Computed values

With a mean-field microkinetic model on rev-vdW-DF2 (worse than guessing on published processes), we obtain for thermal atomic layer deposition of Ru on Ru(0001) from RuO4 and HCHO, with RuO4 dosed first (doses: 10 Pa for 2 s then 100 Pa for 10 s, with 5 s purges) (remark: this model missed its lab check; self-limited growth) a net Ru atom uptake per ALD cycle at 100 °C of 3.8 atoms/nm², a net Ru atom uptake per ALD cycle at 200 °C of 3.8 atoms/nm², a net Ru atom uptake per ALD cycle at 300 °C of 3.6 atoms/nm² and a net Ru atom uptake per ALD cycle at 400 °C of 3.5 atoms/nm².